{"formula": "tetragonal MnAgAs", "sg": "P4/nmm, #129", "xc": "r2SCAN+rVV10", "density [g/cc]": 6.96, "E_coh [eV/atom]": 3.44}
{"formula": "orthorhombic Na₄In₂H", "sg": "Pmmn, #59", "xc": "r2SCAN+rVV10", "magnetization M [Bohr magnetons per atom]": 0.00}
{"formula": "hexagonal SnS", "sg": "P6₃mc, #186", "xc": "r2SCAN, of the electrons alone, at long wavelengths", "birefringence": 0.982, "optical refractive index": 3.350, "measured": "SnS (orthorhombic): refractive index = 3.6 (single crystal, infrared, extrapolated to zero wavelength, excluding lattice and free-carrier parts, infrared reflection)"}
{"formula": "beta-Na₃SbS₄", "xc": "HSE06", "calculated band gap [eV]": 3.10}
{"formula": "tetragonal AlPS₄", "sg": "P4̄2c, #112", "xc": "r2SCAN", "static relative permittivity": 5.0}
{"formula": "Ba2LuSbS2", "sg": "I4/mmm", "xc": "r2SCAN+rVV10", "density [g/cc]": 5.75, "ΔE vs. competing phases [meV atom⁻¹]": 102, "E_coh [eV/atom]": 4.93}
{"formula": "Li2MgPdO3", "sg": "Pmmm", "case": "temperature: 300", "xc": "Boltzmann equation in PET-MAD, on a structure that the potential relaxed and DFT didn't", "ratio of coherences' conductivity κ_C to total lattice thermal conductivity at 300 K (Boltzmann equation, machine-learned force field) [%]": 2, "fraction of the scattering of heat-carrying phonons arising from four-phonon (4ph) processes at 300 K in a Boltzmann transport calculation with a machine learning interatomic potential (MLIP) [%]": 9, "thermal-conductivity-weighted median phonon mean free path at 300 K from the BTE with a machine-learning interatomic potential [nm]": 27.5}
{"formula": "Ca2SiO4", "sg": "P212121", "xc": "a learned potential, harmonic, on a structure that the potential relaxed and DFT didn't", "lowest zone-center optical phonon frequency (MLIP, imaginary shown as negative) [1/cm]": 62, "ω_max(Γ) (MLIP, no LO-TO splitting) [1/cm]": 998, "lowest phonon frequency at cell-doubling wavevectors from a machine-learning potential (negative if imaginary) [1/cm]": 35, "largest imaginary phonon frequency from a machine-learning potential (given as negative, 0 if none) [1/cm]": 0, "highest phonon frequency from a machine-learned interatomic potential [1/cm]": 1065, "first moment of the normalised phonon DOS from a machine-learned potential [1/cm]": 410}